1. TlInTe (space group Cmc2_1): DFT (LDA) (remark: doubtful: it includes the strain energy of another functional's geometry) mixing enthalpy with respect to P63/mmc In2Te and P63/mmc Tl2Te 0.811 meV per atom